monolayer NbOBr₂ in the NbOI₂ structure (at +2% strain along the halogen-bridged axis with the other axis held, in a form with the cell's two metals shifted opposite ways, on the polar form's lattice) was studied in DFT (PBEsol) (remark: not checked against measurements), where its energy change on going from the polar form to this one equals 4.37 meV per 8-atom cell.